Simulation summary

* γ-MnS(11-20), terminated by MnS over MnS: r2SCAN Mn surface-atom displacement along the outward normal, referenced to the slab center -0.47 angstrom, S surface-atom displacement along the outward normal, referenced to the slab center 0.11 angstrom
* InO (space group I4/mmm), C on O's site: r2SCAN with HSE06 band edges number of unpaired electrons (q = +3) 1, number of unpaired electrons (q = +2) 0.00
* Cd3ZnTe4 (space group I-42m), self-trapped electron polaron: r2SCAN+rVV10 (remark: no self-trapped carrier was found) self-trapping energy EST 0.00 eV
* Cd2Sn2SbP3 (space group C2), Cd vacancy, in the growth that favours it most: r2SCAN+rVV10 with HSE06 band edges (remark: further charges may be stable) defect formation energy E^f for a mid-gap Fermi level 1.74 eV
* Ca2CuFeO3Se (space group P4/nmm): r2SCAN magnetization M 0.00 μB per atom
* C8H8BF2LiN2O4(110) (space group P21/m), terminated by H (out of COH) over 2 H (out of COH3), N (out of NF), C, F, C, CH (out of CH2), CH2, C, BO (out of BOF) and C, from the bulk band edges: r2SCAN+rVV10 electron affinity χ 3.35 eV
* Cd4ZnTe5 (space group R3m), Va_Zn defect, at the defect's most favorable μ limit: r2SCAN+rVV10 with HSE06 band edges defect formation energy at the valence band maximum (q = +2) 1.54 eV, defect formation energy at the valence band maximum (q = +1) 2.32 eV, defect formation energy at the valence band maximum (q = 0) 1.59 eV, defect formation energy at the valence band maximum (q = -1) 1.74 eV, defect formation energy at the valence band maximum (q = -2) 2.39 eV
* GaAs, diffusion of interstitial P, -1 charge state: HSE06 Em (3D) 0.92 eV
* α-GeTe (space group R3m), As on Ge's site, in the growth that favours it most: r2SCAN+rVV10 with HSE06 band edges defect formation energy E^f for a mid-gap Fermi level 0.60 eV
* RbLiBr2 (space group Cmcm), (100) surface, ending in RbLiBr2 over RbLiBr2, from the bulk band edges: HSE06 electron affinity χ 1.46 eV
* Mg2AsN3 (space group Cmc21), Tb_Mg defect: HSE06 (remark: 4f levels left out) trap level Et − Ev (1+/1-) 3.61 eV, trap depth Ec − Et (1+/1-) 0.49 eV
* Ta2V0.5Fe0.5O6 (space group P42/mnm), random alloy: r2SCAN+U average volume per atom 11.6 Å^3/atom
* Mg2CrRh5B2(001) (space group P4/mbm), terminated by a half-occupied layer of Mg2CrB2 over 5 Rh: r2SCAN Cr magnetic moment (topmost sites, within atomic spheres) 3.68 Bohr magnetons
* CaSn4Te5(110) (space group I4/mmm), terminated by CaSn4Te5 over CaSn4Te5: r2SCAN+rVV10 calculated band gap at the surface 0.37 eV
* (H3O)LiSO4 (space group Pna21), N on O's site, site 4a at 0.01 0.3 0.47, in the growth that favours it most: r2SCAN with HSE06 band edges defect formation energy E^f for a mid-gap Fermi level 1.28 eV
* monoclinic HfO2, Va_O-H_i: PBE0 association energy for Va_O (q = +2) + H_i (q = +1) ⇌ (Va_O–H_i) (q = +3) (energy cost of separating the pair) -0.25 eV, association energy for Va_O (q = 0) + H_i (q = -1) ⇌ (Va_O–H_i) (q = -1) (energy cost of separating the pair) 0.75 eV, association energy for Va_O (q = -1) + H_i (q = -1) ⇌ (Va_O–H_i) (q = -2) (energy cost of separating the pair) 0.63 eV